compound, symmetry, case, method, remark, result, lab value
orthorhombic Ir2 Mn2 Si1 Sn1, "Pmn2₁, No. 31", -2% biaxial strain in the (001) plane, GGA-PBE, -, unit cell dimension a 3.983 Å; lattice parameter b 6.034 Å; lattice constant c 7.745 Å; mass per unit volume 11.44 g cm⁻³; mean distance to the closest neighbouring atom 2.518 Å; shortest bond length from Sn to its first coordination sphere 2.601 Å, -
monoclinic Ag1 Al2 Na1 S4, "C2/m, No. 12", at 1 GPa, GLLB-SC, -, calculated Eg (direct) 3.974 eV, -
CuI, -, "sheet, +3% uniaxial strain in its plane, at right angles to a shortest lattice vector", PET-OMat-S (machine-learned potential), -, strain energy 3.447 meV per atom; uniaxial membrane stress (negative in compression) 0.837 N/m, -
orthorhombic Cd1 Se5, "Pmn2₁, No. 31", -, PBE+D4, -, direction-averaged hole mass mh (harmonic mean) 0.644 m0, -
Hg2Nb2O7, Fd-3m, -0.5% biaxial strain in the (001) plane, HSE06+D3(BJ)-ATM, doubtful: it includes the strain energy of another functional's geometry, strain energy -0.689 meV per atom, -
trigonal C2 Si1 W1, "P3m1, No. 156", -, GGA-PBEsol, -, cell volume per atom 11.5 Å^3/atom, -
rhombohedral As1 Li1 Se2, "R3̄m, No. 166", -, GGA-PBE, -, G_Hill 29.70 GPa; Hill-averaged Young's modulus 72.74 GPa; C11 101.9 GPa; C12 23.94 GPa; C13 21.42 GPa, -
trigonal ordered Cd₀.₂Zn₀.₈S, "P3m1, No. 156", -, GGA-PBEsol, -, conduction-band effective mass 0.18 m0, -
trigonal Cd3 Mg3 S1 Se5, "P3m1, No. 156", -, GGA-PBE, -, formation energy per atom -0.95 eV atom⁻¹, -
cubic ordered Al₀.₇₅Ga₀.₂₅N, "Pm3̄m, No. 221", -, MACE-MPA-0+D3(BJ) (machine-learned potential), -, cell volume per atom 8.5 Å^3/atom, -
tetragonal Co1 Mn2 Ni12 Pt1, "I4/mmm, No. 139", -, WC, -, electronic DOS in a window of about ±0.4 eV centered on the Fermi energy 1.289 states/eV per atom; spin polarization near EF -32.82 %; largest on-site spin moment 3.127 Bohr magnetons, -
Li4InVO6, Cm, +1% biaxial strain in the (001) plane, GGA-PBE, -, cell volume per atom 12.2 Å^3/atom, -
monoclinic Cd1 Mg1 O8 W2, "P2, No. 3", -, SevenNet-l3i5 (machine-learned potential), without LO-TO splitting, highest phonon wavenumber at q = 0 (without LO–TO splitting) 838 cm^-1, -
antiperovskite Ti₃AlN, -, -3% uniaxial strain along [110], GGA-PBE, -, cell volume per atom 14.0 Å^3/atom, -
WZ aluminum arsenide, -, +3.6% biaxial strain in the (10-10) plane, HSE06@PBE, -, calculated Eg (direct) 1.990 eV, "unstrained AlAs (zincblende, F-43m): smallest direct gap = 3.03 eV (300 K, excitonic gap, photoluminescence)"
trigonal Ge1 Sr3 Te1, "P3m1, No. 156", -, GGA-PBEsol, doubtful, direction-averaged hole mass mh (harmonic mean) 0.579 m0, -
tetragonal Al1 Bi2 Mn1 O6, "P4/mmm, No. 123", -, DFT-LDA, doubtful, electronic density of states at the Fermi level N(EF) 0.345 states/eV per atom; largest on-site spin moment 2.457 Bohr magnetons, -
beta-silicon nitride, -, -, r²SCAN, -, calculated Eg 4.99 eV, Si3N4 (amorphous): band gap = 5.0 eV (approximate value)
orthorhombic Li3 P1 S2 Se2, "Fmm2, No. 42", -, GGA-PBE, -, conduction-band effective mass 0.65 m0, -
K2SrH2Br2, P4/mmm, on the lattice of K2CaH2Br2, HSE03, -, calculated Eg 3.68 eV, -
Cu3Au-type PdCu₃, -, +2% biaxial strain in the (001) plane, DFT-LDA, -, electronic DOS in a window of about ±0.2 eV centered on the Fermi energy 0.357 states/eV per atom; strain energy 3.952 meV per atom; avg. in-plane stress (+ = tension) 2.718 GPa, -
Cu3AsSe2S2, Cmm2, -, GGA-PBE, -, lowest optical-branch frequency at the BZ center (negative for an imaginary mode) -50.22 cm^-1, -
cubic barium titanate, -, "+1% uniaxial strain along [110], other dimensions held", GGA-PBEsol, doubtful, direction-averaged hole mass mh (harmonic mean) 1.128 m0, -
TaZrTi2Si8, Amm2, -, GGA-PBEsol, -, electronic DOS in a window of about ±0.4 eV centered on the Fermi energy 0.344 states/eV per atom, -
Ge3Si, P3m1, -4.5% biaxial strain in the (0001) plane, SevenNet-0 (machine-learned potential), -, strain energy 30.56 meV per atom; avg. in-plane stress (+ = tension) -5.045 GPa, -
GeTiO3, Amm2, -, GGA-PBE, -, cell volume per atom 12.7 Å^3/atom, -
stishovite (silica), "P4₂/mnm, No. 136", -, rigid-ion Morse (force field), doubtful, total-energy difference E − E_Ima2 129.5 meV per atom, -
monoclinic lithium metavanadate, "C2/c, No. 15", -1.5% uniaxial strain along [001], GGA-PBEsol, -, longest Li bond length in the first coordination shell 2.230 Å; mean transverse strain ε_trans 0.570 %, -
tetragonal Ca2 O6 Ti1 Zr1, "P4mm, No. 99", -, GGA-PBE, -, cell volume per atom 13.7 Å^3/atom, -
trigonal As1 Bi1 Cd2 Te6, "P31m, No. 157", -, GGA-PBE, -, unit cell dimension a 7.180 Å; lattice constant c 7.294 Å; mass per unit volume 6.499 g cm⁻³; mean distance to the closest neighbouring atom 2.889 Å, -
polar orthorhombic zirconia, -, +2.4% uniaxial strain along [100], rigid-ion Morse (force field), -, strain energy 8.262 meV per atom; uniaxial stress σ (positive in tension) 9.508 GPa, -
cubic Al1 Co1 Mn1 Sn1, "F4̄3m, No. 216", -, GGA-PBE, -, electronic DOS in a window of about ±0.2 eV centered on the Fermi energy 0.626 states/eV per atom; average Fermi velocity 2.874 10⁵ m/s; spin polarization near EF -49.13 %; largest on-site spin moment 3.134 Bohr magnetons, -